DFT results

Within r2SCAN, the CaAgAu₂Ga₂ (101̄0) surface [P3̄m1, No. 164] (top layer half a plane of CaAg, then AuGa) is found to have an azimuthally averaged tensile surface stress of 0.9 N/m.